{"compound": "thenardite (sodium sulfate)", "space_group": "No. 70", "system": "F replacing O, site fraction 1/16", "method": "DFT (LDA)", "remark": "doubtful: it includes the strain energy of another functional's geometry", "substitutional energy [eV]": 1.10}
{"compound": "BiSb3Se3Te3", "system": "neutral Se vacancy (next to 2 Bi and 4 Sb) in a sheet, 20-atom supercell, referenced to the pure elements", "method": "DFT-PBEsol", "ΔEf [eV]": 1.90}